Simulation summary

Q: What does r2SCAN give for MnNiP [P-62m]?
A: The density of states within about 0.4 eV of the Fermi level is 0.556 states/eV per atom, the spin polarisation near the Fermi level is -14.76 % and the largest spin moment on one atom is 3.108 μB.

Q: What does PW91 give for TiHfN2 [P4/mmm]?
A: The density of states within about 0.4 eV of the Fermi level is 0.415 states/eV per atom.

Q: What does GFN1-xTB (tight binding) give for MoSi4C5 [P3m1] (remark: doubtful: the average over energy may be far from the value at the Fermi level itself, and can even change the other way)?
A: The density of states within about 0.4 eV of the Fermi level is 0.311 states/eV per atom.

Q: What does PBE give for a substitutional antimony impurity at the tungsten site (SbW) in MoWN2 [Pmm2] (doped with 12.5% antimony)?
A: The density of states within about 0.4 eV of the Fermi level is 0.482 states/eV per atom.